DFT results

Within r2SCAN+rVV10, Ba₆PtN in P3̄1m is found to have a net spin moment (with spin-orbit coupling) of 1.02 μB per formula unit.

U₂CoC₂H in Immm was studied in r²SCAN, where its reflectance (450 nm) equals 45 %, its reflectance (550 nm) equals 43 %, its reflectance (633 nm) equals 45 % and its reflectance (650 nm) equals 46 %.

Ca₂CoO₄ in Immm was studied in HSE06, where its computed least direct gap equals 0.96 eV.

Within r2SCAN shifted to the HSE06 gap, LiOsF₆ in R3̄ is found to have a refractive index at long wavelengths of 1.62, an electronic permittivity of 2.64, a refractive index at 589 nm of 1.65, a birefringence at long wavelengths of 0.006, a birefringence at 589 nm of 0.008 and a Abbe number of 35.